Compound, System, Theory, Remark, Binding energy to a neighboring Ni vacancy (positive = attractive) [eV]
amorphous Ni50Ta50 with one Ni atom replaced by Zr, averaged over sites, PBEsol on r2SCAN geometries, not checked against measurements; a learned potential made the glass; some hops differ from the host atom's; only 1 site gave a value; sites were chosen for an easy hop of the host's atom, 0.04
substitutional vanadium on an nickel site in a-Ni50Ta50, averaged over sites, PBEsol on r2SCAN geometries, not checked against measurements; a learned potential made the glass; only 2 sites gave a value; sites were chosen for an easy hop of the host's atom, 0.06